Simulation summary

## gaseous FCN, name: cyanogen fluoride
r2SCAN-D4//ωB97X-D3(BJ) results
remark: not checked against measurements
vertical electron detachment energy of the anion: 2.58 eV

## gaseous WOS, name: oxosulfidotungsten
ωB97M-V//ωB97X-D3(BJ) results
remark: not checked against measurements
vertical electron detachment energy of the anion: 2.78 eV

## gaseous CoF(OH), name: fluoro(hydroxo)cobalt
B2GP-PLYP-D3(BJ)//ωB97X-D3(BJ) results
remark: not checked against measurements; spin-contaminated
vertical electron detachment energy of the anion: 1.53 eV

## gaseous Ni(CO)3(NCMe), name: (acetonitrile)tricarbonylnickel
PBE0-D3(BJ)//ωB97X-D3(BJ) results
remark: not checked against measurements
vertical photodetachment energy of the anion (loosely associated fragments): 1.74 eV